Computed values

Within GGA-PBE, InAl2Sb3 (P3m1, no. 156) is found to have an electron effective mass of 0.05 mₑ.
Within TPSS, HfTiO4 (I41md, no. 109) (+1.5% biaxial strain in the (001) plane) is found to have an electron effective mass of 1.37 mₑ.
MgZnAl4O8 (Cm, no. 8) (+1.5% biaxial strain in the (001) plane, other dimensions held) was studied in r²SCAN, where its electron effective mass equals 0.37 mₑ.
Within GLLB-SC, Al4P3As (Amm2, no. 38) (+2% biaxial strain in the (001) plane, other dimensions held) (remark: doubtful) is found to have an electron effective mass of 0.32 mₑ.
Ge2SSe (Pmn21, no. 31) was studied in PW91, where its electron effective mass equals 0.28 mₑ.
YLuAl2O6 (P-3m1, no. 164) was studied in LDA, where its electron effective mass equals 0.40 mₑ.
Within BLYP, BaAl2HfO6 (P4/mmm) is found to have an electron effective mass of 0.56 mₑ.
Within GGA-PBE, In4GaP4As (Cm, no. 8) (+2% biaxial strain in the (001) plane) is found to have an electron effective mass of 0.04 mₑ.
Y2Sc2InN5 (R3m) (-1.5% biaxial strain in the (11-20) plane) was studied in AM05 (remark: doubtful), where its electron effective mass equals 0.32 mₑ.
Pb2TiHfO6 (Pmm2, no. 25) was studied in GGA-PBE (remark: doubtful), where its electron effective mass equals 1.05 mₑ.
Li2BaTa2O7 (I4/mmm, no. 139) was studied in r²SCAN, where its electron effective mass equals 0.45 mₑ.
GaSc3O6 (R3, no. 146) (+1% biaxial strain in the (0001) plane) was studied in r²SCAN+rVV10, where its electron effective mass equals 1.94 mₑ.
Within LDA+U, AuSe2NbO7 (Cmcm, no. 63) (remark: doubtful) is found to have an electron effective mass of 0.65 mₑ.
Pb3HfTi2O9 (Cmmm, no. 65) was studied in r²SCAN (remark: doubtful), where its electron effective mass equals 0.79 mₑ.
Zn6CN2Te (Pmn21, no. 31) (+1.2% biaxial strain in the (100) plane) was studied in GGA-PBE, where its electron effective mass equals 0.13 mₑ.
Within SCAN, Y3Sc3AlN7 (R3m) is found to have an electron effective mass of 0.27 mₑ.
SnCl4 (P2/c) (on the lattice of ZrCl4) was studied in GGA-PBE, where its electron effective mass equals 0.74 mₑ.
Within GLLB-SC, Na3LiZn2S4 (Imm2) (at 5 GPa) is found to have an electron effective mass of 0.32 mₑ.
Within LAK, GaAl4P5 (Imm2) (+0.5% uniaxial strain along [010]) (remark: doubtful) is found to have an electron effective mass of 0.36 mₑ.
InGa2Al2P5 (Imm2, no. 44) (-1.2% biaxial strain in the (010) plane) was studied in revTPSS, where its electron effective mass equals 0.35 mₑ.
Within GGA-PBE, cubic WO3 (-3% uniaxial strain along [001]) (remark: doubtful) is found to have an electron effective mass of 0.24 mₑ. Experiment gives unstrained WO3 (P21/c) an electron mass of 0.9 m_e (298 K, approximate value).
Within rev-vdW-DF2, Ge2BiSb3S8 (Cm, no. 8) (remark: doubtful: the gap is so narrow that the bands may be inverted) is found to have an electron effective mass of 1.88 mₑ.
Mg3SnZr2O9 (Cmmm, no. 65) (at 12 GPa) was studied in vdW-DF-C09, where its electron effective mass equals 0.35 mₑ.
Within r²SCAN, cubic Na2WO4 (-4.5% uniaxial strain along [111], other dimensions held) (remark: doubtful) is found to have an electron effective mass of 5.07 mₑ.
Within optB88-vdW, BiSeS (C2/m, no. 12) is found to have an electron effective mass of 0.26 mₑ.
LiLu4ScS8 (F-43m, no. 216) (on the lattice of LiLu4AlS8) was studied in LAK, where its electron effective mass equals 0.58 mₑ.
Within GGA-PBEsol, Ge3SnO8 (Immm) is found to have an electron effective mass of 0.21 mₑ.
Within GGA-PBEsol, Ta3SbO10 (Pm, no. 6) (-1.6% uniaxial strain along [100]) (remark: doubtful) is found to have an electron effective mass of 1.20 mₑ.
Ag2TaSbO6 (R-3) (+3.6% shear strain between [1-100] and [0001]) was studied in GGA-PBEsol, where its electron effective mass equals 0.29 mₑ.
cubic SrZrO3 (Pm-3m) was studied in GGA-PBE, where its electron effective mass equals 0.51 mₑ.
Within GGA-PBEsol, MgO (P42/mnm, no. 136) is found to have an electron effective mass of 0.35 mₑ.
BeCdSSe (R3m, no. 160) was studied in LDA, where its electron effective mass equals 0.18 mₑ.